DFT results

Within optB88-vdW, triclinic AlIn3Ga6P10 (P1) (remark: doubtful: it includes the strain energy of another functional's geometry) is found to have a ΔE_mix vs. Imm2 In2Ga3P5 and Imm2 Al2Ga3P5 of 0.806 meV atom⁻¹.